r2SCAN predicts that Ca4PtZn3 (space group #25) has a resistivity rise at 300 K of 0.35 % per K, a resistivity at 77 K of 5.7 μΩ cm, a resistivity of 8nm wire along best of three axes at 300 K of 26 μΩ cm, a current weighted mean free path at 300 K of 6.4 nm, a Drude lifetime at 300 K of 11 fs and an electronic thermal conductivity by Wiedemann Franz at 300 K of 25 W/(m K).

r2SCAN gives Ta4C3 (space group #160) a resistivity rise at 300 K of 0.43 % per K, a resistivity at 77 K of 8.4 μΩ cm, a resistivity of 8nm wire along best of three axes at 300 K of 100 μΩ cm, a current weighted mean free path at 300 K of 8.0 nm, a Drude lifetime at 300 K of 19 fs and an electronic thermal conductivity by Wiedemann Franz at 300 K of 11 W/(m K).

r2SCAN gives Zr4Zn2O (space group #12) a resistivity rise at 300 K of 0.36 % per K, a resistivity at 77 K of 14 μΩ cm, a resistivity of 8nm wire along best of three axes at 300 K of 55 μΩ cm, a current weighted mean free path at 300 K of 1.8 nm, a Drude lifetime at 300 K of 4.4 fs and an electronic thermal conductivity by Wiedemann Franz at 300 K of 8.7 W/(m K).

r2SCAN predicts that HfTiB4 (space group #191) has a resistivity rise at 300 K of 0.53 % per K, a resistivity at 77 K of 0.31 μΩ cm, a resistivity of 8nm wire along best of three axes at 300 K of 26 μΩ cm, a current weighted mean free path at 300 K of 40 nm, a Drude lifetime at 300 K of 48 fs and an electronic thermal conductivity by Wiedemann Franz at 300 K of 120 W/(m K).